Calculated properties

SnBiSbTe4, two-dimensional crystal by PET-OMat-S (machine-learned potential) => mean in-plane Young's modulus of the sheet 54.48 N/m
tungsten disulfide, two-dimensional crystal by PBE => mean in-plane Young's modulus of the sheet 137.3 N/m
lead telluride, two-dimensional crystal by LDA => mean in-plane Young's modulus of the sheet 51.20 N/m
calcium iodide, two-dimensional crystal by PW91 => mean in-plane Young's modulus of the sheet 17.06 N/m
WSeTe, two-dimensional crystal by Stillinger-Weber (force field) => mean in-plane Young's modulus of the sheet 102.2 N/m
niobium disulfide, two-dimensional crystal by SevenNet-0 (machine-learned potential) => mean in-plane Young's modulus of the sheet 72.66 N/m
magnesium chloride, two-dimensional crystal by LDA => mean in-plane Young's modulus of the sheet 40.81 N/m
platinum disulfide, two-dimensional crystal by PET-OMAD-S (machine-learned potential) => mean in-plane Young's modulus of the sheet 66.28 N/m